Computed values

At the DFT (PBEsol) level, neutral antisite lanthanum on the manganese sublattice (La_Mn) in tetragonal In5LaMn [No. 123] (periodic cell with 28 atoms) shows a density of states within about 0.4 eV of the Fermi level of 0.623 states/eV per atom, a spin polarisation near the Fermi level of -13.79 %, a net spin moment of the cell of 7.645 μB and a largest spin moment on one atom of 2.916 μB.
According to HSE06 hybrid DFT, the L10 PtV(110) surface (d_slab = 5.7 Å) has a density of states within about 0.2 eV of the Fermi level of 0.856 states/eV per atom.
According to r²SCAN+rVV10, triclinic Ga5Ge6O30Sc7 [No. 1] has a mean electron mass of 0.41 electron masses.
According to PBEsol+SOC, monoclinic Pb3Se2Sn2Te3 [No. 12] (remark: doubtful: it includes the strain energy of another functional's geometry) has an energy of formation of -0.36 eV per atom.